Computed values

NaTl-type LiGa, after r2SCAN structural relaxation | HSE06 + Boltzmann transport with a constant mean free path (remark: the same calculation in r2SCAN missed its lab check; may not be converged) | ordinary Hall coefficient R_0 in the weak-field limit at 295 K (negative for electron-like carriers) 21.0 ×10⁻¹⁰ m³/C
La3InC (space group Pm-3m), r2SCAN structure | HSE06 + Boltzmann transport with a constant mean free path (remark: the same calculation in r2SCAN missed its lab check) | ordinary Hall coefficient R_0 in the weak-field limit at 295 K (negative for electron-like carriers) 5.76 ×10⁻¹⁰ m³/C